DFT results

We ran r2SCAN meta-GGA on IrZn2Al [I4/mmm, tetragonal] and found that its plasma frequency is 6.00 eV, its rms Fermi velocity is 9.22 ×10⁵ m/s, its resistivity times mean free path is 12.8 ×10⁻¹⁶ Ω m², its lowest plasma frequency is 4.47 eV, its highest plasma frequency is 6.63 eV and its resistivity times mean free path along best axis is 10.9 ×10⁻¹⁶ Ω m².